First-principles data

TlBaCu4Se4 (#65) by r²SCAN -> r2SCAN logarithmically averaged phonon energy ħω_log 7.8 meV, electron–phonon coupling constant times mean square phonon energy 49 meV²
TaNiPt2 (#139) by r²SCAN -> r2SCAN logarithmically averaged phonon energy ħω_log 15.8 meV, electron–phonon coupling constant times mean square phonon energy 55 meV²
Na4F (R-3m) by r²SCAN -> r2SCAN logarithmically averaged phonon energy ħω_log 12.9 meV, λ⟨ω²⟩ (r2SCAN) 45 meV²
ZrNb8 (I4/mmm) by r²SCAN -> r2SCAN logarithmically averaged phonon energy ħω_log 11.5 meV, London magnetic penetration depth of the defect-free crystal from r2SCAN 54 nm, clean-limit coherence length (r2SCAN) 9 nm, superconducting gap variation over the Fermi surface (r2SCAN) 20 %, λ⟨ω²⟩ (r2SCAN) 374 meV²
PdAu3Be4 (#146) by r²SCAN -> r2SCAN logarithmically averaged phonon energy ħω_log 19.0 meV, London magnetic penetration depth of the defect-free crystal from r2SCAN 42 nm, clean-limit coherence length (r2SCAN) 218 nm, superconducting gap variation over the Fermi surface (r2SCAN) 45 %, λ⟨ω²⟩ (r2SCAN) 500 meV²
Rb3Po4O12 (#229) by r²SCAN -> r2SCAN logarithmically averaged phonon energy ħω_log 40.8 meV, London magnetic penetration depth of the defect-free crystal from r2SCAN 66 nm, clean-limit coherence length (r2SCAN) 53 nm, superconducting gap variation over the Fermi surface (r2SCAN) 15 %, λ⟨ω²⟩ (r2SCAN) 1425 meV²
Mg2HfB6 (#191) by r²SCAN -> r2SCAN logarithmically averaged phonon energy ħω_log 52.3 meV, London magnetic penetration depth of the defect-free crystal from r2SCAN 46 nm, clean-limit coherence length (r2SCAN) 511 nm, superconducting gap variation over the Fermi surface (r2SCAN) 472 %, λ⟨ω²⟩ (r2SCAN) 1603 meV²
Nb6C5H (#12) by r²SCAN -> r2SCAN logarithmically averaged phonon energy ħω_log 31.9 meV, London magnetic penetration depth of the defect-free crystal from r2SCAN 63 nm, clean-limit coherence length (r2SCAN) 36 nm, superconducting gap variation over the Fermi surface (r2SCAN) 38 %, λ⟨ω²⟩ (r2SCAN) 1469 meV², clean-limit depairing current density 72 MA/cm²